Calculated properties

crystal, system, theory, remark, result
"Cl/Si(100)-(2×1) (1 ML, one Cl per dimer atom)", "Hf atom (in C13H17HfO; bonded to O and 10 C, and to Cl of the surface) of reacted Hf(MeCp)2Me(OMe) (split into C13H17ClHfO (with Cl from the slab, with no bond to the surface) and CH3 (on Si)), coverage 0.42 per nm²", PBEsol ΔSCF on r²SCAN+rVV10 geometries, not checked against measurements; other products may be lower; less sure for a transition metal in a compound, core-level Hf 4f7/2 binding-energy shift (relative to Hf bonded to O and 11 C in gaseous Hf(MeCp)2Me(OMe)) 0.11 eV
clean monoclinic HfO₂(001) slab, "surface Hf atom (bonded to 5 O and H, and to C of the adsorbate; 0.8 Å below the adsorbate-free surface's top heavy atom) beside intact adsorbed AlEt3, coverage 0.95 per nm²", HSE06 ΔSCF on r²SCAN+rVV10 geometries, "its lab check passed, but had no case like this; the surface is metastable, as it has a lower form; at best metastable, as a reacted form is lower; less sure for a transition metal in a compound", XPS chemical shift of Hf 4f7/2 from the substrate component 0.10 eV